rutile NbO2 by DFT-r2SCAN → calculated bandgap 0.00 eV [measured: NbO2 (I41/a): band gap = 0.88 eV]
hexagonal Sc4Fe3Co5 (space group P-6m2, No. 187) by DFT-r2SCAN → E_f -0.25 eV per atom
monoclinic GdCuHg7Zn7Se8S8 (space group Cm, No. 8) by r²SCAN+rVV10 → cell volume per atom 24.1 Å^3/atom
orthorhombic FeSi(101) surface (space group Pnma, No. 62) by DFT-r2SCAN → γ_surf 2.12 J/m^2
trigonal WMoO6 (space group P3m1, No. 156) by DFT-r2SCAN → magnetic moment 0.00 μB per atom
orthorhombic BaSrCaONF (space group Pnma, No. 62) by DFT-HSE06 → calculated bandgap 2.71 eV
orthorhombic Ca2CrO4 (space group Pbam, No. 55) by DFT-HSE06 → calculated smallest valence-to-conduction band separation at the same k-point 2.23 eV, ρ 3.98 g/cm³, formation energy with respect to competing phases 79 meV atom⁻¹
rhombohedral NaGeP (space group R3m, No. 160) by HSE06+D3 → cell volume per atom 20.6 Å^3/atom
Ba5Ta4O14 (space group Cmmm) by DFT-r2SCAN → ρ 7.71 g/cm³, formation energy with respect to competing phases 89 meV atom⁻¹, atomization energy per atom 6.71 eV per atom, DOS at the Fermi level 0.24 per eV per atom
monoclinic La3BiO2S4 (space group P2_1/m, No. 11), temperature: 300, carriers: electrons, doping: 19 by phonons at Γ and the response to a field (r²SCAN+rVV10) → static dielectric constant used in AMSET 17.8, effective polar phonon frequency in energy units 39 meV
SrMn3InAl7Te16 (space group P1) by DFT-HSE06 → E_f -0.68 eV per atom
monoclinic Ba3RuO6 (space group P2_1/c, No. 14) by DFT-HSE06 → calculated smallest valence-to-conduction band separation at the same k-point 1.36 eV, calculated band-gap energy (incl. SOC) 1.32 eV
AgZnInSe3 (space group Cm) by r²SCAN+rVV10 → cell volume per atom 25.8 Å^3/atom
rhombohedral ScInSe3(11-20) surface (space group R3m, No. 160) by r²SCAN+rVV10 → γ_surf 0.77 J/m^2
monoclinic Sr2GdOsO6 (space group C2/m, No. 12) by DFT-r2SCAN → calculated bandgap 0.95 eV
trigonal Au3Ti6N4 (space group P3m1, No. 156) by DFT-r2SCAN → elastic shear modulus 82 GPa, modulus of elasticity in tension 215 GPa
Mg6CdBi (space group P-6m2) by DFT-PBEsol → magnetic moment 0.00 μB per atom
tetragonal PmAlO3 (space group I4/mcm, No. 140) by DFT-r2SCAN → E_f -3.61 eV per atom
orthorhombic Cr2C (space group Pnnm, No. 58) by DFT-r2SCAN → ρ 6.06 g/cm³, formation energy with respect to competing phases 13 meV atom⁻¹, atomization energy per atom 4.85 eV per atom, DOS at the Fermi level 0.30 per eV per atom
triclinic TlLa16In14IrO48 (space group P-1, No. 2) by r²SCANh → cell volume per atom 13.9 Å^3/atom
orthorhombic HfTl(010) surface (space group Cmcm, No. 63) by DFT-PBEsol → γ_surf 0.84 J/m^2
NiZr2N3 (space group P21/m) by DFT-r2SCAN → ρ 6.01 g/cm³, formation energy with respect to competing phases 77 meV atom⁻¹, atomization energy per atom 6.40 eV per atom
NbPt (space group Pmmn) by DFT-r2SCAN → compression modulus 244 GPa
trigonal LaYTeO6 (space group P321, No. 150) by DFT-HSE06 → calculated smallest valence-to-conduction band separation at the same k-point 5.25 eV